DFT results

Formula, Space group, Theory, Remark, K/G, P-wave velocity VP [km/s], Transverse wave speed cT [km/s], Mean acoustic wave velocity [km/s], T_Debye [K], "κL,min [W/m·K]"
Mo2 S3, P2₁/m, r²SCAN, -, 1.60, 5.79, 3.38, 3.75, 436, 1.1
Ca1 Co1 N3, C2/m, r²SCAN, -, 2.82, 5.31, 2.61, 2.93, 355, 0.97
La2CoCuC, P4/mmm, r²SCAN, "metallic, and in good metals electrons carry most of the heat", 2.20, 4.52, 2.40, 2.69, 292, 0.69
C₁₈H₈N₄Se₂Te₂, P1̄, r2SCAN+rVV10, "metallic, and in good metals electrons carry most of the heat", 2.26, 3.12, 1.65, 1.84, 233, 0.65
Cr1 Mo6 Nb1, Amm2, r²SCAN, "metallic, and in good metals electrons carry most of the heat", 2.13, 6.40, 3.44, 3.84, 459, 1.2
As1 La5 Pt2, I4/mcm, r²SCAN, "metallic, and in good metals electrons carry most of the heat", 3.35, 3.05, 1.41, 1.59, 155, 0.35
K1 Na3 O5 W1, C2/m, r²SCAN, -, 2.11, 4.60, 2.48, 2.77, 337, 0.89
CaLaRhGe2, C2/m, r²SCAN, "metallic, and in good metals electrons carry most of the heat", 2.61, 4.19, 2.11, 2.36, 246, 0.57
Mg2Pd6Te, P-62m, r²SCAN, "metallic, and in good metals electrons carry most of the heat", 3.44, 4.34, 1.99, 2.24, 263, 0.72
In4 Ti5, I4/mmm, r²SCAN, "metallic, and in good metals electrons carry most of the heat", 2.39, 4.73, 2.45, 2.74, 306, 0.75
Co3 Y2, Cmce, r²SCAN, "metallic, and in good metals electrons carry most of the heat", 2.58, 4.58, 2.32, 2.60, 295, 0.74
sarabauite CaSb₁₀O₁₀S₆, -, r²SCAN, -, 1.92, 3.11, 1.73, 1.92, 209, 0.49
Hf2GaAl, P21/m, r²SCAN, "metallic, and in good metals electrons carry most of the heat", 1.68, 4.74, 2.73, 3.03, 341, 0.81
Ba1 Mn1 O9 Si3, P6̄c2, r2SCAN+U, -, 1.92, 7.56, 4.19, 4.67, 592, 1.6
Ga2 La1 Pd5 Y1, P4/mmm, r²SCAN, "metallic, and in good metals electrons carry most of the heat", 3.25, 4.22, 1.97, 2.22, 250, 0.65
C30H28N2NiS4, P-1, r2SCAN+rVV10, -, 3.48, 3.30, 1.50, 1.69, 234, 0.75